Calculated properties

| Formula | Space group | Case | Functional | Remark | Result |
|---|---|---|---|---|---|
| 8-formula-unit perovskite SrHfO3 cell containing 2 Al in place of Hf and 1 vacant O site | - | lowest arrangement found, stress-free, space group Amm2, pseudocubic axes a ≤ b ≤ c | LDA | the same calculation in PBEsol on the r2SCAN+rVV10 structure missed its lab check | ε_∞,aa 4.29; bb component of the electronic dielectric tensor 4.29; ε_∞ along c 4.28 |
| low quartz (SiO2) | - | tin–fluorine defect pair (Sn(Si)–F(O)), charge +1, atom: O with 1 Si at 1.63 Å and 1 Sn at 1.91 Å, 1.8 Å from the defect | r²SCAN | - | net Bader charge on O in the ground state -1.37 e; Δq_Bader(O) relative to the pristine bulk 0.25 e |
| the reaction AlCl* + H* → Al* + HCl* on Al/Co-terminated CoAl(110) | - | - | r2SCAN+rVV10//rev-vdW-DF2 | the same calculation in rev-vdW-DF2 missed its lab check; no saddle was found on the path; the slab's lower magnetic state isn't used; the top lies below the separated reactants or products | peak energy of the proposed reaction pathway with respect to the separately adsorbed reactants 2.77 eV |
| diamond cubic Si | Fd-3m | vacancy–tellurium defect pair (v(Si)–Te(Si)), net magnetization 1 μB (q = +1), 2 μB (q = 0) | r2SCAN + one-dimensional multiphonon theory with HSE06 coupling | the spin is unsure; the carrier changes its orbital on the way; from an extrapolated curve; such values missed their lab check badly, and real capture can be far faster | direct multiphonon hole capture cross-section at room temperature, charge state 0 1.1e-14 cm² |
| gaseous Fe(NO)2⁻ | - | doublet, anion of: dinitrosyliron | ωB97X-D3(BJ) | a species has a lower electronic state than the one used; the ion may have a lower form | shortest central atom–ligand distance d(Fe–N) 1.743 Å; longest Fe–N distance from the central atom to a ligand 1.819 Å; θ(N–Fe–N) 165 degrees |
| diffusion of the Sc vacancy along the coincidence interface of Al3Sc(111) with Ti(0001) | - | 1:4 interface supercell, azimuthal rotation 0°, misfit strain of -1.6% and -1.6% taken up by Ti | PBEsol | the same calculation in r2SCAN missed its lab check; an idealized interface | defect segregation energy with respect to bulk Al3Sc (negative = bound) -0.03 eV |
| cubic Al1 Sb1 | F-43m | boron substitutional on antimony (B(Sb)), q = -2, defect density 1×10²⁰ cm⁻³, without phonon-carrier scattering | r2SCAN + T-matrix and Boltzmann transport | this method missed its lab check on dopants that give free carriers | κ_L (300 K, defect mass perturbation only) 31.8 W/(m·K) |
| alpha-Al2O3 | - | phosphorus substitutional on aluminum (P(Al)), charge -3, spin 1/2, about C1 symmetry, nucleus: Al with 3 O at 1.79 Å, 2.31 Å from the atom with the most spin | HSE06 | this charge is never the stable one; the isotropic part lacks core polarization | smallest-magnitude principal value of the ²⁷Al hyperfine tensor -24.1 MHz; aluminum-27 A-tensor principal value ranked second by magnitude -24.9 MHz; principal ²⁷Al hyperfine coupling of largest magnitude -25.7 MHz |
| B-Ta2O5 | - | gallium substitutional on tantalum (Ga(Ta)) | DD-RSH-CAM | a further charge may be stable | maximum stable charge state 0.00 e; lowest stable charge state q -2 e |
| clean RuAl(110) slab | - | Cl atom (in Cl2MoO2; bonded to Mo) of reacted MoO2Cl2 (split into Cl2MoO (on Al and Ru) and O (on Al and Ru)), adsorbed at an areal density of 1.00/nm² | r2SCAN ΔSCF on r2SCAN+rVV10 geometries | not checked against measurements; other products may be lower | Cl 2p3/2 CLS vs. Mo-bonded Cl in gas-phase MoO2Cl2 (WF of the adsorbate-free surface added) -3.64 eV; initial-state contribution to the chlorine 2p3/2 chemical shift from chlorine bonded to molybdenum in MoO2Cl2 vapour, corrected by adding the adsorbate-free substrate's work function -1.28 eV; screening term in ΔE_B(Cl 2p3/2) relative to Mo-bound Cl in MoO2Cl2(g), with the adsorbate-free work function φ added to the Fermi-referenced E_B -2.36 eV |
| pristine (001) facet of anatase TiO2 | - | etch step *TiF + HF(g) → *TiF-F + H (on 1 OH) (HF splitting its H-F bond; once the site has reacted with 1 HF), cell area 1.28 nm² | rev-vdW-DF2//r2SCAN+rVV10 | not checked against measurements; other bonds change too | reaction energy of the same dissociation from separated reactants to the lowest-energy product found (bonding may differ from the equation) -0.78 eV |
| Zr2Cd | I4/mmm | r2SCAN structure | HSE06 + Boltzmann transport with a constant mean free path | not checked against measurements | Δρ_⊥/ρ_0 (orbital, averaged over three axes, Bλ = 100 T·nm) 1.2 %; Δρ_⊥/ρ_0 (orbital, averaged over three axes, Bλ = 1000 T·nm) 46 %; longitudinal orbital magnetoresistance Δρ/ρ at Bℓ = 100 T nm, averaged over three axes 0.60 %; longitudinal orbital magnetoresistance Δρ/ρ at Bℓ = 1000 T nm, averaged over three axes 15 % |
| reaction SiH3(NSi2H6)(g) → SiH2(NSi2H6)(g) + H(g) | - | - | CCSD(T)//ωB97X-D3(BJ) | not checked against measurements | bond dissociation energy (BDE) at 0 K 3.88 eV |
| bond scission of adsorbed CHCOH that gives CHCO* and H* on cobalt (0001) | - | - | optB88-vdW//rev-vdW-DF2 | the same calculation in rev-vdW-DF2 missed its lab check | activation energy from the adsorbed reactant 0.98 eV; TS energy vs. gas-phase reactant -2.18 eV |
| Fe-for-W substitution in a freestanding 2H-phase WS2 monolayer | - | - | r2SCAN+rVV10 | such values missed their lab check | double acceptor level (1-/2-) above E_v 2.35 eV; double acceptor level (1-/2-) below E_c -0.38 eV; (-1/-2) charge transition level relative to the vacuum level -3.60 eV |
| YAG (Y3Al5O12) | Ia-3d | chlorine substitutional on oxygen (Cl(O)) | DD-RSH-CAM | a lower state may be missing; the carriers may be the host's own; a charge may not be stable; a further charge may be stable; this method missed its lab check | lowest stable charge state q -1 e |
| reaction SnH2(AsH3)(g) → SnH(AsH3)(g) + H(g) | - | - | r2SCAN-D4//ωB97X-D3(BJ) | not checked against measurements | bond dissociation energy (BDE) at 0 K 2.59 eV |
| monoclinic Ga1 In1 O4 Zn1 | P2/m | oxygen–hafnium defect pair (O(i)–Hf(In)), Ga and Zn ordered in rows, charge 0, spin 1/2, on the In site with 6 O at a mean 2.19 Å, about Cs symmetry, nucleus: In with 6 O at 2.09 to 2.25 Å, 4.45 Å from the atom with the most spin, mean of 2 alike | DD-PBE0 on HSE06 geometries | this charge is never the stable one; the isotropic part lacks core polarization | isotropic hyperfine coupling constant a_iso for ¹¹⁵In 12.1 MHz; ¹¹⁵In dipolar hyperfine coupling T (A∥ = A_iso + 2T) 1.70 MHz |
| solution-phase oxidation by HO2⁻ of the Ge–Si linkage in GeHF2–SiH3 (a cluster mimicking SiGe, with water as solvent) | - | 3 additional explicit water molecules, 1 M etchant, stepwise oxidation | ωB97M-V/SMD//B3LYP-D4 | this method missed its lab check; no saddle was found, so a constrained structure stands in for it | Gibbs free energy of the first transition state (Ge-O bond formation) relative to the separated reactants at 25 °C 19.4 kJ mol⁻¹ |
| amorphous indium gallium zinc oxide with an atomic ratio of In:Ga:Zn = 10:1:1 | - | O atom (bonded to 2 In and 1 Ga; 3.40 Å from the defect) at an O vacancy (charge +2; the missing O was bonded to 3 In; nearest metals In at 2.3 Å, In at 2.5 Å, In at 3.0 Å, In at 3.2 Å and In at 3.5 Å) | r²SCAN | such values missed their lab check; a learned potential made the glass | ¹⁷O NMR quadrupolar coupling parameter C_Q 6.90 MHz; EFG tensor asymmetry 0.56 |
| reaction TaCl5(g) + 3/2 [AlCl3]2(g) + 7 H2(g) → Al3Ta(s) + 14 HCl(g) | - | - | rev-vdW-DF2 | this method missed its lab check, putting depositions too far uphill | reaction energy (electronic) 13.60 eV; Gibbs free energy of reaction at 200 °C and 1 bar partial pressure of each gas 10.43 eV; Gibbs free energy of reaction at 300 °C and 1 bar partial pressure of each gas 9.77 eV; Gibbs free energy of reaction at 400 °C and 1 bar partial pressure of each gas 9.13 eV |
| clean Cu(111) | - | reaction [C11H19O2]* + HfCp(NMe2)3 → NMe2* + [C11H19O2]Hf(C5H5)(NMe2)2* (HfCp(NMe2)3 = (cyclopentadienyl)tris(dimethylamido)hafnium) at a full inhibitor layer of 2,2,6,6-tetramethyl-3,5-heptanedione (enol) (bound by Hthd → C11H19O2* + ½ H2; 1.3 per nm²), lateral cell area 1.48 nm², under 10 Pa of gas | transition-state theory on rev-vdW-DF2//r2SCAN+rVV10 | not checked against measurements; from a constrained structure, not a true saddle; the top may be a constrained point on the way into the layer; with estimated vibrations | log10 of the rate constant from the adsorbed state in s⁻¹ at 250 °C -2.2 |
| CH3O/PtSi(011), Si-terminated, axes b < a < c | - | - | rev-vdW-DF2 | - | closest O(ads)–Si(surf) contact 1.64 Å; r(C–H) within the adsorbate 1.10 Å; r(C–O) within the adsorbate 1.43 Å |
| free pair of neutral selenium and platinum atoms | - | lowest-energy state found, with respect to the isolated atoms | scalar-relativistic ωB97M-V | not checked against measurements; lacks spin-orbit coupling, which matters here | two-body interaction energy at 1.8 Å separation -0.257 eV; two-body interaction energy at 2 Å separation -3.001 eV |
| adsorbed HCO on Rh(111) with preadsorbed C at 4.0 atoms/nm² | - | A = 1.01 nm² | r2SCAN+rVV10//rev-vdW-DF2 | the same calculation in rev-vdW-DF2 missed its lab check on clean surfaces; the slab's lower magnetic state isn't used | energy of formation from CH4(g), H2O(g) and H2(g) 1.52 eV |
| free pair of neutral hydrogen and hafnium atoms | - | lowest state found, a positive value means Hf is the positive end of the dipole | scalar-relativistic r2SCAN | - | dipole moment at R = 1.3 Å 0.72 D; dipole moment at R = 1.4 Å 0.75 D |
| gas-phase dissociative ionization e⁻ + BuPO3H2 → CH3CH2CH2CH2PO2OH + H⁺ + 2 e⁻ | - | parent molecule: butylphosphonic acid | ωB97M-V//ωB97X-D3(BJ) | not checked against measurements | thermodynamic threshold energy at 0 K 18.30 eV |
| clean TiN(100) slab | - | surface N atom (bonded to H and 5 Ti; level with the adsorbate-free surface's top heavy atom) beside reacted CF3COOH (split into C2F3O2 (on Ti) and H (on N)), adsorbed at an areal density of 0.86/nm² | r2SCAN on r2SCAN+rVV10 geometries | other products may be lower | N Bader charge (ground state) -1.70 e; Bader atomic charge q(N) in the core-hole final state, hole charge counted -1.47 e |
| monoclinic Al3 N4 Y1 | Cm | ruthenium substitutional on yttrium (Ru(Y)), alloy with ordered site occupancies | HSE06 | a charge may not be stable; the carriers may be the host's own | maximum stable charge state 3 e |
| an isolated pair of neutral Ba and Hf atoms | - | lowest electronic state found, head-on collision, by centre-of-mass energy | scalar-relativistic ωB97M-V | not checked against measurements; lacks spin-orbit coupling, which matters here | distance of closest approach at 1 eV 2.329 Å; distance of closest approach at 3 eV 2.131 Å; distance of closest approach at 10 eV 1.867 Å; distance of closest approach at 30 eV 1.587 Å; distance of closest approach at 100 eV 1.277 Å; distance of closest approach at 300 eV 1.007 Å |
| AlN(0001) with 3/4 ML of F (1 ML = one per top-layer Al atom) | - | surface F atom (bonded to Al; level with the adsorbate-free surface's top heavy atom; one of 5 alike) beside reacted AlCl3 (split into AlCl2 (on Al and F) and Cl (on Al)), adsorbed at an areal density of 1.00/nm² | r2SCAN on r2SCAN+rVV10 geometries | the slab has an unscreened polarization field; other products may be lower | F Bader charge (ground state) -0.85 e; Bader atomic charge q(F) in the core-hole final state, hole charge counted -0.01 e; difference between the highest and lowest initial-state F 1s shifts of like atoms 0.42 eV |
| amorphous WO3 with 4.1 OH per nm² (a model of tungsten's native oxide) | - | H2 adsorbed, 1.46 nm² cell, gas at 10 Pa | transition-state theory on r2SCAN+rVV10 | not checked against measurements; one patch of a glass that a learned potential made | log10(θ) at adsorption-desorption equilibrium for the intact molecule, 250 °C, reactions ignored -8.1 |